Computed values

Li16Ta2ON8 in R-3, (10-17) face, terminated by N (out of LiTaN2) over Li, half a layer of Li, half a layer of Li, N, LiTaN (out of LiTaN2) and 2 Li, from the bulk band edges
functional: hybrid DFT (HSE06)
electron affinity (EA): 0.4 eV

Si2ON2 in Cmc21, (010) surface, ending in 2 N over 2 Si, from the bulk band edges
functional: DFT (r2SCAN)
electron affinity (EA): 1.6 eV

Al6Ge5 in R-3c, (01-12) surface, ending in Al over Ge, from the bulk band edges
functional: DFT (r2SCAN)
electron affinity (EA): 4.2 eV

Mg2NiO4 in Imma, (110) face, terminated by half a layer of Mg over MgNiO4, from the bulk band edges
functional: hybrid DFT (HSE06)
electron affinity (EA): 4.4 eV

Ag2HgI4 in I-4, (110) surface, ending in half a plane of AgI2 over I, from the bulk band edges
functional: r2SCAN+rVV10
electron affinity (EA): 4.9 eV

Ba3Lu2O6 in I4/mmm, (103) face, terminated by Ba over 2 O, from the bulk band edges
functional: hybrid DFT (HSE06)
electron affinity (EA): 0.2 eV

SnB2S4 in P21/c, (110) face, terminated by SnB over SnS, from the bulk band edges
functional: hybrid DFT (HSE06)
electron affinity (EA): 3.2 eV

CuBe2GaS4 in I-42m, (110) face, terminated by Be2S2 over CuGaS2, from the bulk band edges
functional: DFT (r2SCAN)
electron affinity (EA): 3.4 eV

HgCdSe2 in I-42d, (101) face, terminated by half a layer of Hg over Se and Cd, from the bulk band edges
functional: r2SCAN+rVV10
electron affinity (EA): 5.8 eV

hexagonal Li2O2 in P63/mmc, (10-11) surface, ending in half a plane of Li over Li and O, from the bulk band edges
functional: hybrid DFT (HSE06)
electron affinity (EA): 0.0 eV

Ga2AlVO6 in C2/c, (001) surface, ending in O over 2 O, from the bulk band edges
functional: hybrid DFT (HSE06)
electron affinity (EA): 3.5 eV

CsP7 in Pbcm, (110) face, terminated by 2 Cs over P, from the bulk band edges
functional: r2SCAN+rVV10
electron affinity (EA): 2.0 eV

Sr5Cu2O8 in I4/mmm, (101) surface, ending in half a plane of O over 2 Sr, from the bulk band edges
functional: hybrid DFT (HSE06)
electron affinity (EA): 3.8 eV

BiCr3(BO3)4 in R32, (10-11) face, terminated by O over O and B, from the bulk band edges
functional: hybrid DFT (HSE06)
electron affinity (EA): 2.9 eV

Sr2Cu2S3 in C2/m, (001) face, terminated by S over Cu, from the bulk band edges
functional: hybrid DFT (HSE06)
electron affinity (EA): 2.8 eV

Bi4Ge3O12 in I-43d, (100) face, terminated by half a layer of Ge over 2 O, from the bulk band edges
functional: DFT (r2SCAN)
electron affinity (EA): 2.4 eV

Ag2MnCr2Se6 in C2/m, (13-1) surface, ending in AgSe3 over MnCr2, from the bulk band edges
functional: DFT (r2SCAN)
electron affinity (EA): 5.2 eV

Sc(NH3)Br3 in P-1, (010) face, terminated by Br over Br, from the bulk band edges
functional: hybrid DFT (HSE06)
electron affinity (EA): 3.6 eV

MgS2O7 in P-1, (01-1) face, terminated by O over S and O, from the bulk band edges
functional: hybrid DFT (HSE06)
electron affinity (EA): 2.7 eV

Sc2Te3 in Fddd, (001) face, terminated by ScTe2 over Sc2Te2, from the bulk band edges
functional: hybrid DFT (HSE06)
electron affinity (EA): 4.4 eV

Na5MnO4 in Pmn21, (110) face, terminated by Na over Na and O, from the bulk band edges
functional: hybrid DFT (HSE06)
electron affinity (EA): -0.7 eV

CuGaSiSe4 in I-4, (110) face, terminated by CuGaSe2 over SiSe2, from the bulk band edges
functional: DFT (r2SCAN)
electron affinity (EA): 4.2 eV

CuAuGa2O4 in P-6m2, (10-12) face, terminated by half a layer of O over AuO, from the bulk band edges
functional: hybrid DFT (HSE06)
electron affinity (EA): 4.7 eV

YAM (Y4Al2O9), (20-1) face, terminated by Y4Al2O9 over Y4Al2O9, from the bulk band edges
functional: DFT (r2SCAN)
electron affinity (EA): 0.8 eV